Simulation summary

low-cristobalite SiO2(101) surface with 4.9 F per 100 Å², etch step (*O)2SiF2 + FNO(g) → (*O)SiF3 + *ONO (FNO breaking the Si-O back bond; once the site has reacted with 1 HF), simulation cell of 1.63 nm² / r2SCAN+rVV10 (remark: not checked against measurements) / reactant adsorption energy (negative if bound): -0.21 eV / energy change on forming the product from the separated reactants: -0.29 eV / energy of reaction from isolated reactants to product at the most favorable site sampled: -0.39 eV
Ge(111), with one Cl on each top Ge atom, etch step (*Ge)2GeCl2 + HCl(g) → (*Ge)GeCl3 + *GeH (HCl breaking the Ge-Ge back bond; once the site has reacted with 1 HCl), 1.25 nm² cell / rev-vdW-DF2//r2SCAN+rVV10 (remark: not checked against measurements; includes the strain of a crowded layer) / adsorption energy before reaction (negative if bound): -0.15 eV / energy of reaction at the most stable site found, referenced to the separated reactants: 0.31 eV
4H-SiC(0001) covered with H, reaction SiH4(g) + H* → SiH3* + H2(g) (exchange with a surface group; the molecule's Si atom gives one of its own H atoms to the leaving group, and takes the surface's) at a surface Si atom, A = 0.98 nm² per surface cell / rev-vdW-DF2//r2SCAN+rVV10 (remark: not checked against measurements) / adsorption energy before reaction (negative if bound): -0.14 eV / energy of reaction between isolated reactants and isolated products: 1.69 eV / pre-desorption reaction energy, from separated reactants to adsorbed products: 1.64 eV / energy needed to release the adsorbed product into the gas phase: 0.04 eV
clean Ge(001)-2×1, with its top layer of Si, reaction Si2H6(g) → Si2H5* + H* (dissociative adsorption) at the two atoms of one dimer (bare Si and bare Si), 2.56 nm² cell / rev-vdW-DF2//r2SCAN+rVV10 (remark: not checked against measurements) / adsorption energy before reaction (negative if bound): -0.54 eV / E(product) − E(separated reactants): -2.18 eV
β-Si3N4(0001) (θ_F = 6.0 nm⁻², θ_NH = 6.0 nm⁻²), ligand transfer F* + Si(CH3)4 → CH3* + SiF(CH3)3, which hands CH3 to a top Si atom (originally bonded to 3 N and 1 F), surface area of 1.50 nm² per cell / RPBE//r2SCAN+rVV10 (remark: not checked against measurements) / adsorption energy before reaction (negative if bound): 0.27 eV / E_rxn, isolated reactants to isolated products: 0.20 eV / energy of the adsorbed product state with respect to the separated reactants: 0.44 eV / energy of the desorbed gaseous product relative to its adsorbed state: -0.25 eV
Cl-covered Si(001)-2×1, strained by +3.0% in its plane, reaction SiCl2(g) + Cl* → SiCl3* (insertion in a surface bond) at a surface Si atom, A = 2.51 nm² per surface cell / HSE06-D3(BJ)//r2SCAN+rVV10 (remark: not checked against measurements) / adsorption energy before reaction (negative if bound): -0.36 eV / E(product) − E(separated reactants): -1.92 eV
hydroxylated α-Al2O3(0001), with 15.3 bridging OH per nm², reaction O-H* + SiH(NMe2)3 → O-SiH(NMe2)2* + HNMe2 (first ligand exchange), 1.37 nm² cell / RPBE//r2SCAN+rVV10 (remark: not checked against measurements; a more strongly bound state lies off this path) / adsorption energy before reaction (negative if bound): 0.37 eV
bare wurtzite ZnO(10-10), ligand transfer O* + Hacnac → O-H* + acnac* (acnac = 4-iminopent-2-en-2-olate), which hands acnac to a top Zn atom (originally bonded to 3 O), 1.34 nm² cell / ωB97M-V//r2SCAN+rVV10 (remark: not checked against measurements) / adsorption energy before reaction (negative if bound): -1.82 eV / energy of the product relative to the separated reactants: -1.72 eV / reaction energy (from the separated reactants to the product, in the surface's lowest form found): -2.23 eV